First-principles data

Task: estimate the r2SCAN result for UCm4O10 in I4/m.
Answer: closest U–O contact distance 2.23 Å and nearest-neighbour distance d(Cm–O) 2.33 Å

Task: estimate the r2SCAN result for Ga6YZn6 in Immm.
Answer: interband ε2 at 0.5 eV 184, interband ε2 at 0.75 eV 107, interband ε2 at 1 eV 86, interband ε2 at 1.25 eV 72, interband ε2 at 1.5 eV 51 and interband ε2 at 2 eV 35